Calculated properties

In2AgNaSe4 (C2) | r2SCANh | calculated band gap: 1.63 eV
Sn3Ge12Si (R3m) | optPBE-vdW | calculated band gap: 0.00 eV
keatite (SiO2) (P43212), +1.5% uniaxial strain along [001], other dimensions held | hybrid DFT (HSE06) | calculated band gap: 7.46 eV [experimental value: unstrained SiO2 (phase not stated): band gap 9.0 eV (indirect)]
Pb3SnZn2Rh8Fe2 (I4/mmm), +0.8% uniaxial strain along [001] | HSE12s | calculated band gap: 0.00 eV
PbInZn4Hf6 (I4/mmm), +3% biaxial strain in the (001) plane, other dimensions held | HSEsol | calculated band gap: 0.00 eV
BiSn2Au4Sb (I-4m2) | hybrid DFT (HSE06) | calculated band gap: 0.00 eV
Bi2Zn2O7 (C2/m), on the lattice of Zn2V2O7 | hybrid DFT (HSE06) | calculated band gap: 1.43 eV
HgCuAgGeSe4 (Ama2) | mBEEF | calculated band gap: 0.00 eV
Rh3TiCa2 (R-3m), +2.4% biaxial strain in the (11-20) plane | DFT (PBEsol) | calculated band gap: 0.00 eV
Ga4InP2As3 (Imm2), -1.5% biaxial strain in the (001) plane | DFT (r2SCAN) | calculated band gap: 1.08 eV
Rh4CoAl5 (P4/mmm) | hybrid DFT (HSE06) | calculated band gap: 0.00 eV
KZnCoH6 (P312), on the lattice of RbZnCoH6 | hybrid DFT (HSE06) | calculated band gap: 3.12 eV
AlB3N2P2 (Pmm2) | GFN1-xTB (tight binding) | calculated band gap: 0.00 eV
CdCu2GeTe4 (I-42m) | CAM-B3LYP | calculated band gap: 2.96 eV
Pt5Fe (C2/m), +2% biaxial strain in the (100) plane | DFT (PBEsol) | calculated band gap: 0.00 eV
Ni3Pd3Fe2 (Pmmm) | GAM | calculated band gap: 0.00 eV
MoTiS2Se2 (P3m1), +3% uniaxial strain along [11-20] | HSE06+D3(BJ) | calculated band gap: 0.00 eV
Na5RbAs2 (Immm) | DFT (LDA) | calculated band gap: 0.00 eV
Hf3Fe (Cmcm), +1% biaxial strain in the (001) plane | DFT (PBEsol) | calculated band gap: 0.00 eV
GaHgAg6 (P4/mmm) | PBEsol+D3(BJ) | calculated band gap: 0.00 eV
FeMg6S6O2 (I4/mmm) | DFT (PBEsol) (remark: doubtful: the gap is so narrow that the bands may be crossed or inverted) | calculated band gap: 0.10 eV
C9H6CrO3 (P21/m), at 3 GPa | DD-RSH-CAM | calculated band gap: 5.73 eV
Bi2GeO5 (Cmc21), -3.6% uniaxial strain along [010] | GAM | calculated band gap: 2.82 eV [experimental value: Bi2GeO5 (orthorhombic, Cmc21): optical gap 3.35 eV (powder, nanostructure, from absorption edge near 370 nm, nanosheet microflowers, UV-vis diffuse reflectance)]
Zn3MgS2Se2 (Pmm2), on the lattice of CdZn3S2Se2 | HSE12s | calculated band gap: 2.88 eV